First-principles data

r2SCAN run on MgPd15Bi4 (space group P4/mmm) finished: absorptive part of the interband relative permittivity at 0.5 eV = 52, absorptive part of the interband relative permittivity at 0.75 eV = 50, absorptive part of the interband relative permittivity at 1 eV = 40, absorptive part of the interband relative permittivity at 1.25 eV = 33, absorptive part of the interband relative permittivity at 1.5 eV = 35, absorptive part of the interband relative permittivity at 2 eV = 37
r2SCAN run on LaNi4Zn (space group No. 187) finished: absorptive part of the interband relative permittivity at 0.5 eV = 61, absorptive part of the interband relative permittivity at 0.75 eV = 59, absorptive part of the interband relative permittivity at 1 eV = 48, absorptive part of the interband relative permittivity at 1.25 eV = 35, absorptive part of the interband relative permittivity at 1.5 eV = 34, absorptive part of the interband relative permittivity at 2 eV = 21
r2SCAN run on Y5Sc4In4 (space group No. 87) finished: absorptive part of the interband relative permittivity at 3 eV = 8.7, absorptive part of the interband relative permittivity at 5 eV = 5.9
r2SCAN run on La2Cu5Al12 (space group No. 166) finished: absorptive part of the interband relative permittivity at 0.5 eV = 140, absorptive part of the interband relative permittivity at 0.75 eV = 82, absorptive part of the interband relative permittivity at 1 eV = 52, absorptive part of the interband relative permittivity at 1.25 eV = 44, absorptive part of the interband relative permittivity at 1.5 eV = 45, absorptive part of the interband relative permittivity at 2 eV = 28
r2SCAN run on CrB-type SrGe (space group Cmcm) finished: absorptive part of the interband relative permittivity at 3 eV = 13, absorptive part of the interband relative permittivity at 5 eV = 5.7
r2SCAN run on VMo2B2 (space group No. 65) finished: absorptive part of the interband relative permittivity at 3 eV = 20, absorptive part of the interband relative permittivity at 5 eV = 15
r2SCAN+rVV10 run on Ca8As5S (space group No. 82) finished: absorptive part of the interband relative permittivity at 0.5 eV = 17, absorptive part of the interband relative permittivity at 0.75 eV = 4.8, absorptive part of the interband relative permittivity at 1 eV = 3.1, absorptive part of the interband relative permittivity at 1.25 eV = 1.9, absorptive part of the interband relative permittivity at 1.5 eV = 0.68, absorptive part of the interband relative permittivity at 2 eV = 0.13
r2SCAN run on La2Ir2Au (space group Immm) finished: absorptive part of the interband relative permittivity at 3 eV = 18, absorptive part of the interband relative permittivity at 5 eV = 8.6